Calculated properties

rev-vdW-DF2 gives atomic H coadsorbed with a pre-existing SiCl adlayer (5.4 nm⁻²) on Si-terminated CoSi2(111) (cell cross-section 1.12 nm^2) a shortest bond from adsorbate H to surface Co of 1.61 Å and a shortest bond from adsorbate H to surface Si of 1.72 Å.
r²SCAN+rVV10 gives H2 adsorbed on bare Co(0001) (coverage 1.19 per nm², intact) (remark: partly dissociated, with a bond stretched by over 18%; at best metastable, as a reacted form is lower in r2SCAN+rVV10) a shortest bond from adsorbate H to surface Co of 1.61 Å and a largest change in H-H bond length on adsorption of 0.136 Å.